DFT results

We ran HSE06 on K4Cd2SnAs4 in I-42m and found that its calculated band-gap energy is 1.22 eV.